DFT results

Neutral Se on the S site (Se_{S}) (site 1 of 3) in Pb₄S₃Se (P2/m, No. 10) (32-atom cell, from the pure elements) was studied in MS1 (remark: doubtful: it includes the strain energy of another functional's geometry), where its formation energy equals 0.0 eV.